Computed values

[r²SCAN on HSE06 geometries] h-BN (P63/mmc), Mg on B's site next to a vacancy of N, at the measured lattice, charge -1, spin 1/2, about Cs symmetry, nucleus: N with 3 B at 1.43 to 1.46 Å, 1.46 Å from the atom with the most spin, mean of 2 alike: quadrupolar coupling constant CQ for nitrogen-14 = -0.46 MHz, site spin magnetisation (Voronoi-cell integration) = 0.007 electrons
[r²SCAN on HSE06 geometries] AlN (aluminium nitride), chromium substituting for aluminum (Cr_Al), charge -1, spin 2, about C3v symmetry, nucleus: N with 3 Al at 1.83 to 1.85 Å and 1 Cr at 2.07 Å, 2.07 Å from the atom with the most spin, mean of 3 alike: quadrupolar coupling constant CQ for nitrogen-14 = 0.43 MHz, site spin magnetisation (Voronoi-cell integration) = 0.063 electrons